LaF3(0001), reaction La* + F* + Htfac(g) → La(tfac)* + HF(g) (tfac = trifluoroacetylacetonate) at a top La atom (originally bonded to 9 F), 1.33 nm² cell
functional: ωB97M-V//r2SCAN+rVV10
remark: not checked against measurements
reaction energy of the ligand's uptake: -0.33 eV